First-principles data

According to MACE-MPA-0 (machine-learned potential), HfTiPb2O6 (P4/mmm, No. 123) has a lowest optical phonon at the zone centre (negative if imaginary) of -200.6 cm⁻¹.